Within GGA-PBEsol, SrGeN2O8 [C2/m] is found to have a minimum optical phonon frequency ω$_{min}$ at the Γ point (imaginary modes negative) of -54.06 cm⁻¹, a one-third of the trace of the high-frequency dielectric tensor of 3.592 and a direction-averaged n(0) of 1.895.

Within PET-OMat-S (machine-learned potential), AgCd$_{2}$InS$_{4}$ [I-42m] ((001) in-plane biaxial strain of -4.5%) is found to have a strain energy E$_{s}$ of 16.25 meV/atom and a mean biaxial stress (tension positive) of -2.294 GPa.